Simulation summary

| formula | system | method | remark | result |
|---|---|---|---|---|
| the reaction cyclo[C(CH2CH3)(SiH2)CHCHCHCH]* → (EtCp)* + SiH2* on Ni/Si-terminated NiSi(010) (axes b < a < c) | - | RPBE//rev-vdW-DF2 | not checked against measurements | reaction energy for separately adsorbed reactants and products -0.51 eV |
| F atom transfer from adsorbed SiCl2F2 to the Si-terminated NbSi2(10-12) surface, leaving SiCl2F* | - | r2SCAN+rVV10//rev-vdW-DF2 | not checked against measurements | reaction energy for separately adsorbed reactants and products -0.39 eV |
| surface reaction CH2N(a) → CH2(a) + N(a) on the Si termination of hexagonal MoSi2(10-11) | - | optB88-vdW//rev-vdW-DF2 | not checked against measurements | reaction energy for separately adsorbed reactants and products -0.18 eV |
| cleavage of hydrogen from surface-bound SiH3N(CH3)2, with SiH2N(CH3)2 and H both staying adsorbed, on C54-TiSi2(111) terminated by silicon | - | optB88-vdW//rev-vdW-DF2 | not checked against measurements | reaction energy for separately adsorbed reactants and products -0.51 eV |
| H atom transfer from adsorbed SiHBr3 to the Si-terminated Mo3Si(110) surface, leaving SiBr3* | - | r2SCAN+rVV10//rev-vdW-DF2 | not checked against measurements | reaction energy for separately adsorbed reactants and products -1.09 eV |
| scission of surface-bound SiFCH3 into surface-bound CH3 and SiF on the Co/Si termination of CoSi(100) | - | RPBE//rev-vdW-DF2 | not checked against measurements | reaction energy for separately adsorbed reactants and products 0.58 eV |
| the reaction AlF* → Al* + F* on Mo(321) | - | rev-vdW-DF2 | this method puts whole depositions too far uphill | reaction energy for separately adsorbed reactants and products -0.20 eV |
| CH3C(O)CHC(CH2)O* → CH2C(O)CHC(CH2)O* + H* on Ru(0001) | - | RPBE//rev-vdW-DF2 | not checked against measurements | reaction energy for separately adsorbed reactants and products -0.47 eV |
| Cu2O(100) with 5.6 bridging OH per nm² (a model of copper's native oxide) | reaction OH* + BuPO3H2 → O2P(OH)Bu* + H2O (BuPO3H2 = butylphosphonic acid), 1.43 nm² cell | r2SCAN+rVV10 | not checked against measurements | reaction energy from the separated reactants to the adsorbed products -1.18 eV; ΔE_rxn (separated reactants → separated products) -1.03 eV; reaction energy between isolated reactants and isolated products, surface annealed -1.22 eV; by-product desorption energy 0.15 eV |
| amorphous SiBCN with 8% H (modelled as Si28B24N54C8H10) | reaction Si-C + HF → Si-F + H-C of one molecule with one Si-C bond, lowest found in a search over such bonds | r2SCAN on r2SCAN+rVV10 geometries | the same calculation in r2SCAN+rVV10 missed its lab check on reaction energies; the glass is a bond-switching model; this glass's gap and easiest reactions may be those of defects; the attacked bond doesn't fully break | energy of reaction from the separated gas molecule and glass, negative when energetically favored -3.40 eV |
| the reaction Hf(N(CH3)2)2(NH2)* → Hf(HN(CH3)2)(N(CH3)2)(NH)* on Hf/N-terminated HfN(100) | - | optB88-vdW//rev-vdW-DF2 | this method puts whole depositions too far uphill; the program warned about an electronic state | reaction energy for separately adsorbed reactants and products 0.45 eV |
| bare cubic TaN(100), distorted | reaction Hf(MeCp)2Me(OMe) → Hf(MeCp)2(OMe)* + Me* (Hf(MeCp)2Me(OMe) = methoxo(methyl)bis(methylcyclopentadienyl)hafnium), cell footprint 1.54 nm² | optB88-vdW//r2SCAN+rVV10 | not checked against measurements; a structure isn't fully relaxed; its electronic state is in doubt; the ideal slab's distortion is peculiar to this cell | reaction energy from the separated reactants to the adsorbed products -2.43 eV |
| decomposition of adsorbed (CH3)2NNH2 to adsorbed N(CH3)2 and adsorbed NH2 on the Ir(111) surface | - | optB88-vdW//rev-vdW-DF2 | not checked against measurements | reaction energy for separately adsorbed reactants and products -0.86 eV |
| reaction Al(CH2CHCH2)(N(CH3)2)2* → Al(N(CH3)2)2* + CH2CHCH2* on Al/Ir-terminated IrAl(110) | - | optB88-vdW//rev-vdW-DF2 | this method puts whole depositions too far uphill | reaction energy for separately adsorbed reactants and products -0.51 eV |
| surface reaction OSiO* → SiO* + O* on the Si-terminated PtSi(011) surface (axes b < a < c) | - | optB88-vdW//rev-vdW-DF2 | not checked against measurements; the surface itself rearranges | reaction energy for separately adsorbed reactants and products 1.39 eV |
| dissociation of adsorbed CH into C and H adatoms on the Si-terminated Mo5Si3(110) surface | - | optB88-vdW//rev-vdW-DF2 | not checked against measurements | reaction energy for separately adsorbed reactants and products 0.63 eV |
| amorphous Al2O3 surface with an OH density of 7.2 nm⁻² | reaction O-H* + MoOCl4 → O-MoOCl3* + HCl, cell footprint 1.11 nm² | rev-vdW-DF2//r2SCAN+rVV10 | not checked against measurements; one patch of a glass that a learned potential made; the slab has a lower form | reaction energy between isolated reactants and isolated products, surface annealed -1.10 eV |
| amorphous SiO2 surface with an OH density of 4.1 nm⁻² | reaction [C2H3O2]* + Hf(MeCp)2Me2 → Me* + [C2H3O2]Hf(MeCp)2Me (Hf(MeCp)2Me2 = dimethylbis(methylcyclopentadienyl)hafnium) at a full inhibitor layer of acetic acid (bound by AcOH + OH* → C2H3O2* + H2O; 3.4 per nm²), cell footprint 1.45 nm² | rev-vdW-DF2//r2SCAN+rVV10 | not checked against measurements; one patch of a glass that a learned potential made; the slab has a lower form | reaction energy from the separated reactants to the adsorbed products -1.39 eV |
| cleavage of hydrogen from surface-bound CH3CHCH, with CH2CHCH and H both staying adsorbed, on tetragonal WSi2(112) terminated by silicon | - | optB88-vdW//rev-vdW-DF2 | not checked against measurements | reaction energy for separately adsorbed reactants and products -0.29 eV |
| reaction CoCp(CO)* → Co(CO)* + (Cp)* on Al/Co-terminated CoAl(110) | - | RPBE//rev-vdW-DF2 | this method puts whole depositions too far uphill | reaction energy for separately adsorbed reactants and products 0.96 eV |
| amorphous Si3N4 with 4.3 NH2 and 4.3 NH per nm² | reaction [C4H11O3Si]* + Mo(CO)6 → [C4H11O3Si]Mo(CO)5* + CO at a full inhibitor layer of butyltrihydroxysilane (bound by Si(nBu)(OH)3 + NH2* → SiC4H11O3* + NH3; 3.4 per nm²), less one molecule per cell,, 1.16 nm² cell | r2SCAN+rVV10 | not checked against measurements; its edge-sharing tetrahedra may be unusually reactive; one patch of a glass that a learned potential made; the reference layer relaxed to a lower form; the slab has a lower form | reaction energy from the separated reactants to the adsorbed products 0.10 eV |
| hydrogenated amorphous silicon carbonitride (SiCN:H) with 39% H (modelled as Si36N22C28H54) | reaction Si-N + H2S → Si-SH + H-N of one molecule with one Si-N bond, at one 1.79 Å bond picked for a low product, with the attacked Si bonded to 4 N, and the leaving N to 3 Si at angles of 112° and 127° to the bond | rev-vdW-DF2 on r2SCAN+rVV10 geometries | the same calculation in r2SCAN+rVV10 missed its lab check on reaction energies; the glass is a bond-switching model | energy of reaction from the separated gas molecule and glass, negative when energetically favored -1.05 eV |
| decomposition of adsorbed Al(CH3)2F to adsorbed Al(CH3)F and adsorbed CH3 on the Rh(111) surface | - | RPBE//rev-vdW-DF2 | this method puts whole depositions too far uphill | reaction energy for separately adsorbed reactants and products -0.10 eV |
| hydroxylated rutile SnO2(110), with 4.7 terminal OH and 4.7 bridging OH per nm² | reaction SiMe3(NMe2) → SiC5H15N(H)* (in which the surface's O-H bond parts, with what it took from the surface in brackets; SiMe3(NMe2) = (dimethylamino)trimethylsilane), cell footprint 1.29 nm² | HSE06-D3(BJ)//r2SCAN+rVV10 | not checked against measurements; sensitive to the slab's thickness | reaction energy from the separated reactants to the adsorbed products -1.01 eV |
| the reaction Al(CH3)(Cp)* → Al(Cp)* + CH3* on Al-terminated γ-TiAl(110) | - | rev-vdW-DF2 | this method puts whole depositions too far uphill | reaction energy for separately adsorbed reactants and products 0.03 eV |
| amorphous Hf2Si2O5N2 | reaction Si-N + HF → Si-F + H-N of one molecule with one Si-N bond, at one 1.71 Å bond picked for a low transition state, with the attacked Si bonded to 1 O and 3 N, and the leaving N to 1 Si and 2 Hf at angles of 122° and 130° to the bond | r2SCAN+rVV10 | this method missed its lab check on reaction energies; a learned potential made the glass; the search is unsure in glasses with a metal; the molecule splits at another bond first; the attacked bond doesn't fully break | energy of reaction from the separated gas molecule and glass, negative when energetically favored -1.11 eV |
| the reaction CH3N* → CH2N* + H* on W(110) | - | rev-vdW-DF2 | not checked against measurements | reaction energy for separately adsorbed reactants and products -0.19 eV |
| amorphous InGaZnO4 | reaction Zn-O + H2O → Zn-OH + H-O of one molecule with one Zn-O bond, lowest found in a search over such bonds | PBE0-D3(BJ) on r2SCAN+rVV10 geometries | the same calculation in r2SCAN+rVV10 missed its lab check on reaction energies; a learned potential made the glass; the search is unsure in glasses with a metal; includes a lasting rearrangement of the glass | energy of reaction from the separated gas molecule and glass, negative when energetically favored -0.54 eV |
| the reaction H2* + I* → HI* + H* on Al-terminated θ-CuAl2(001) | - | r2SCAN+rVV10//rev-vdW-DF2 | not checked against measurements | reaction energy for separately adsorbed reactants and products 1.55 eV |
| the reaction CHNH* → CH* + NH* on Mo/N-terminated β-Mo2N(001) | - | RPBE//rev-vdW-DF2 | not checked against measurements | reaction energy for separately adsorbed reactants and products -0.82 eV |
| organosilicate glass (SiCOH) with 25% of its bridges as Si-CH2-Si (Si32C16O48H32 model) | reaction Si-O + H2O → Si-OH + H-O of one molecule with one Si-O bond, site selected for a low-lying product state, Si–O distance 1.62 Å, first shell of 4 O for the attacked Si and 2 Si for the leaving O, Si–O–Si = 162° | r2SCAN+rVV10 | this method missed its lab check on reaction energies; the glass is a bond-switching model | energy of reaction from the separated gas molecule and glass, negative when energetically favored -0.44 eV |
| clean (111) facet of Cu | reaction HfCp(NMe2)3 → C11H22HfN3* + H* (by C-H scission; HfCp(NMe2)3 = (cyclopentadienyl)tris(dimethylamido)hafnium) at a full inhibitor layer of 2,2,6,6-tetramethyl-3,5-heptanedione (enol) (bound by Hthd → C11H19O2* + ½ H2; 1.3 per nm²), cell footprint 1.48 nm² | r2SCAN+rVV10 | not checked against measurements; a product has no bond to the surface, and might desorb; the inhibitors move aside, over an unknown barrier | reaction energy from the separated reactants to the adsorbed products 0.14 eV |